{"compound": "CCCH(O)O/Mo(321) adsorption system", "method": "rev-vdW-DF2", "net Bader charge on the adsorbate [e]": -2.54, "work function change on adsorption (one adsorbate per 1.11 nm²) [eV]": -0.03, "highest harmonic wavenumber of the adsorbate [cm-1]": 2932}